Computed values

When AuSc4Zn3 (space group P4/mmm, no. 123) is calculated with DFT-PBEsol, the bulk modulus B is 92 GPa.
We ran PET-OMAD-S (machine-learned potential) on AlTa2W (space group P4/mmm, no. 123) and found that its bulk modulus B is 195 GPa.